Calculated properties

SnMoSe4, Br substituting for Se (next to 2 Mo and 1 Sn) in a sheet, 1 in 24 | SevenNet-l3i5 (machine-learned potential) | substitution energy: -0.18 eV
Pb4 Se1 Sn1 Te4 (space group R3̄m, no. 166), substitutional Ga impurity at the Sn site, 1 in 4 | r²SCAN+rVV10 | substitution energy: 0.56 eV
Ge1 K2 Mg1 S4 (space group C2, no. 5) | HISS+SOC | calculated smallest direct gap: 4.707 eV
Ga1 Zn1 Zr4 (space group P4/mcc, no. 124), (101) surface, 8.2 Å film | MS-PBEl (remark: doubtful: it includes the strain energy of another functional's geometry) | surface energy: 1.68 J/m2
ScInS2 (space group R-3m), (11-20) surface, 7.4 Å film | PBEsol | calculated band gap: 1.06 eV
Cd1 Mg6 O8 Zn1 (space group Cmmm, no. 65), neutral O vacancy (next to 2 Cd, 2 Mg and 2 Zn), 32-atom cell, from the pure elements | PBEsol | defect formation energy: 3.78 eV
CaCr2O6 (space group C2/m), Y substituting for Ca, 1 in 4 | r²SCAN | lattice constant a: 10.39 Å | lattice constant b: 3.724 Å | lattice constant c: 6.763 Å | mean distance from the doped site to its 6 nearest neighbours: 2.270 Å | change in volume per atom: -0.807 %
ordered CdS₀.₆Se₀.₄ (space group Imm2, no. 44), (100) surface, 8.4 Å film | HSE06 | calculated band gap: 2.47 eV
Ge2 Pr1 Pt2 Sc1 (space group C2/m, no. 12) | PBEsol | volume: 18.7 Å³/atom
As1 Cd1 Na1 (space group F4̄3m, no. 216), (110) surface, 9.2 Å film | HSE06 | calculated band gap: 0.82 eV
Hf1 In1 Ir2 (space group I4/mmm, no. 139) | r²SCAN | energy of formation: -0.76 eV/atom
chromium diphosphide (CrP₂) (space group C2/m, no. 12), (100) surface, 10.6 Å film | PBEsol | surface energy: 1.73 J/m2